formula; space group; case; method; remark; result
Sr2Bi2O2S3; No. 12; Bi-site Pb (Pb(Bi)), growth conditions most conducive to defect formation; r2SCAN with HSE06 band edges; further charges may be stable; "formation energy at the VBM for charge state +1 1.24 eV; formation energy at the VBM for charge state -1 1.44 eV"
Sc3InS6; R3; In on S's site, site 9b at 0.01 0.31 0.1, in the growth that favours it most; r2SCAN with HSE06 band edges; further charges may be stable; "formation energy at the VBM for charge state +3 -2.03 eV; formation energy at the VBM for charge state +2 -0.50 eV; formation energy at the VBM for charge state +1 1.08 eV; formation energy at the VBM for charge state 0 3.46 eV"
TeSe2; No. 166; Te-site Sb (Sb(Te)), growth conditions most conducive to defect formation; r2SCAN+rVV10 with HSE06 band edges; further charges may be stable; "formation energy at the VBM for charge state +1 0.01 eV; formation energy at the VBM for charge state 0 0.26 eV; formation energy at the VBM for charge state -1 0.51 eV"
magnesium orthoborate (Mg3(BO3)2); No. 58; vacancy on the B sublattice (V(B)), growth conditions most conducive to defect formation; r2SCAN with HSE06 band edges; further charges may be stable; "formation energy at the VBM for charge state +2 1.54 eV; formation energy at the VBM for charge state +1 1.84 eV; formation energy at the VBM for charge state 0 4.42 eV; formation energy at the VBM for charge state -1 6.86 eV; formation energy at the VBM for charge state -2 10.35 eV; formation energy at the VBM for charge state -3 15.12 eV"
cesium tellurium iodide (Cs2TeI6); No. 225; Te-site Tb (Tb(Te)), in equilibrium with the host's decomposition products; r2SCAN+rVV10 with HSE06 band edges; further charges may be stable; "formation energy at the VBM for charge state +1 1.35 eV; formation energy at the VBM for charge state 0 0.74 eV; formation energy at the VBM for charge state -1 1.48 eV"
BaAl4S7; Pmn21; interstitial H, in the growth that favours it most; r2SCAN with HSE06 band edges; -; "formation energy at the VBM for charge state +1 -0.66 eV; formation energy at the VBM for charge state -1 4.05 eV"
BaSr3O4; No. 65; interstitial O (O(i)), growth conditions most conducive to defect formation; r2SCAN with HSE06 band edges; further charges may be stable; "formation energy at the VBM for charge state 0 1.33 eV; formation energy at the VBM for charge state -1 4.12 eV; formation energy at the VBM for charge state -2 6.48 eV"
Bi2Mo3O12; P21/c; O vacancy, site 4e at 0.3 0.03 0.91, in the growth that favours it most; r2SCAN with HSE06 band edges; further charges may be stable; "formation energy at the VBM for charge state +2 -3.26 eV; formation energy at the VBM for charge state +1 -1.13 eV"